Calculated properties

| Compound | Space group | Theory | Result |
|---|---|---|---|
| barium niobium nickel arsenide BaNbNiAs2 | #119 | r²SCAN | magnetic moment per atom 0.0 μB per atom |
| C20H14N2 | #2 | r2SCAN+rVV10 shifted to the HSE06 gap | refractive index at 589 nm at 40° to the c axis 1.58; refractive index for 589 nm light polarised at an angle of 39° to the a-axis 1.88; index of refraction at 33° to the b-axis for a wavelength of 589 nm 2.38 |
| C2H3Cd2N3O5S | #15 | HSE06 | calculated minimum direct band gap 5.40 eV; calculated Eg^SOC 5.40 eV |
| Na3Pd3Cd2 intermetallic | #189 | r²SCAN | unscreened Drude plasma frequency ħω_p 5.06 eV; minimum unscreened plasma energy over polarizations 4.19 eV; energy of the lowest plasmon mode 7.90 eV; interband absorption edge 0.60 eV; Q_LSP (−ε′/ε″) at 633 nm 0.57; absorptance averaged over the solar spectrum in the opaque limit 34 % |